First-principles data

formula  space group  case  method  remark  result
HfVGe (100)  #129  11.0 Å film  rev-vdW-DF2  doubtful: it includes the strain energy of another functional's geometry  surface energy 2.60 J/m2
Ti₆N₂O  #162  neutral N monovacancy, 27-atom cell  HSE06  -  density of electronic states g(E) within roughly 0.4 eV on either side of the Fermi level 0.412 states/eV per atom